First-principles data

## TiMoAs2 (P-3m1, no. 164)
DFT (r2SCAN) results
abs. cross section per particle volume (small sphere in water, 400–700 nm): 15 μm²/μm³
abs. cross section per particle volume (small sphere in water, 700–1350 nm): 4.2 μm²/μm³

## Ba3Au3As2 (Cmcm)
r2SCAN+rVV10 results
abs. cross section per particle volume (small sphere in water, 400–700 nm): 16 μm²/μm³
abs. cross section per particle volume (small sphere in water, 700–1350 nm): 3.9 μm²/μm³